Computed values

zinc-blende GaSb (F-43m) / DFT (PBE) / atomic volume: 30.0 A^3/atom
tetragonal VAlSi2S2 (P4mm, no. 99) / revTPSS / DOS near E$_{F}$ (about ±0.2 eV): 0.586 states/eV per atom
RuPdNi$_{2}$Si$_{4}$ (No. 6) / DFT (PBEsol) / mass density: 7.087 g/cc / average nearest-neighbor distance: 2.319 Å / a: 5.517 Å / b-axis lattice constant: 3.063 Å / unit-cell parameter c: 6.062 Å / β (conventional cell): 90.12 degrees
alpha-SnO, (001) plane strained biaxially by +1.5% / PBEsol+D3(BJ) / DOS near E$_{F}$ (about ±0.2 eV): 0.058 states/eV per atom / strain energy: 3.466 meV per atom / mean in-plane stress σ$_{∥}$ (positive = tensile): 2.511 GPa
ordered Ge$_{0.125}$Si$_{0.875}$C (No. 156), +1% strain applied along the [0001] axis / DFT (PBEsol) / average electron effective mass: 0.36 m_e
ordered In$_{0.5}$Ga$_{0.5}$N (No. 115), applied [110]–[001] shear of +5.4% / PET-OMat-S (machine-learned potential) (remark: without LO-TO splitting) / top zone-centre optical mode: 592 cm^-1
CdI2-type HfS$_{2}$, (0001) plane strained biaxially by -0.5% / DFT-LDA / calculated E$_{gap}$: 0.54 eV [experimental value: unstrained HfS2 (P-3m1): band gap = 2.0 eV (indirect)]
CaF2 (Pnma), -1% uniaxial strain along [010] / r2SCAN meta-GGA / first-shell Ca bond distance (max.): 2.431 Å / ⟨ε$_{⊥}$⟩: 0.255 %
K$_{2}$CaC$_{2}$O$_{6}$ (No. 166), uniaxial ε_[1-100] = +4.5%, ε$_{⊥}$ = 0 / HSE06@PBE / calculated E$_{gap}$: 6.30 eV
Ca2RuO4 (Cmce) / DFT (PBEsol) / a: 12.45 Å / b-axis lattice constant: 5.235 Å / unit-cell parameter c: 5.238 Å / mass density: 4.771 g/cc / average nearest-neighbor distance: 2.053 Å / shortest O–neighbor distance in the first coordination shell: 1.915 Å
ordered Ge$_{0.5}$Si$_{2.5}$C (No. 160), (0001) plane strained biaxially by +1% / GFN1-xTB (tight binding) (remark: doubtful: it relaxed to a cell whose proportions differ from the given one's by over 8%) / atomic volume: 16.7 A^3/atom
BiSbTe3 (P21/m) / DFT-LDA (remark: doubtful: the gap is so narrow that the bands may be crossed or inverted) / calculated E$_{gap}$: 0.08 eV
Sr4MoFe3O12 (P4/mmm), -1.5% uniaxial strain along [100] / DFT (PBEsol) / atomic volume: 11.4 A^3/atom
cinnabar-type CdTe (No. 154) / MACE-MPA-0+D3(BJ) (machine-learned potential) / G$_{VRH}$: 17.65 GPa / E$_{Hill}$: 47.20 GPa / elastic stiffness constant C$_{11}$: 64.45 GPa / elastic stiffness constant C$_{12}$: 30.60 GPa / elastic stiffness constant C$_{13}$: 41.88 GPa / elastic stiffness constant C$_{33}$: 89.81 GPa [experimental value: CdTe (F-43m): shear modulus = 14.2 GPa, Young's modulus = 38.4 GPa]
HfNbTi$_{2}$Si$_{4}$ (No. 25), at a pressure of 12 GPa / DFT (PBE) / calculated E$_{gap}$: 0.00 eV
TaW$_{3}$ (No. 10) / EAM (force field) / wavenumber of the lowest-lying optical phonon at the Brillouin zone centre (negative if imaginary): 105.4 cm^-1